First-principles data

- α-cristobalite SiO$_2$(101) slab with single (Q3) silanols at a coverage of 4.9 nm⁻², C atom (bonded to 2 H, O and C; one of 3 alike) of intact adsorbed Al(OEt)3, surface concentration Γ = 0.61 nm⁻²: r2SCAN on r2SCAN+rVV10 geometries Bader charge of C (ground state) 0.61 e, Bader charge of C (with the core hole, counting its charge) -0.52 e, adsorbate's gain of Bader electrons with the core hole (which overstates the charge transfer) 0.05, range of the initial-state C 1s shifts over the like atoms (highest less lowest) 0.31 eV